Computed values

Compound  Space group  System  Method  Remark  Result
orthorhombic V$_{4}$C$_{3}$  Cmmm  -  hybrid DFT (HSE06)  -  mean density of states in a window of roughly ±0.2 eV centred on E$_{F}$ 0.424 states/eV per atom
orthorhombic W$_{5}$Pt  Cmmm  -  hybrid DFT (HSE06)  -  mean density of states in a window of roughly ±0.2 eV centred on E$_{F}$ 0.577 states/eV per atom
rhombohedral Na$_{3}$HgF$_{6}$  R3  under 4 GPa  vdW-DF-cx  doubtful: the average over energy may be far from the value at the Fermi level itself, and can even change the other way  mean density of states in a window of roughly ±0.2 eV centred on E$_{F}$ 1.000 states/eV per atom
orthorhombic AuIn$_{3}$  Pmm2  -  HSE12s  -  mean density of states in a window of roughly ±0.2 eV centred on E$_{F}$ 0.385 states/eV per atom; ⟨v$_{F}$⟩ 13.64 10⁵ m/s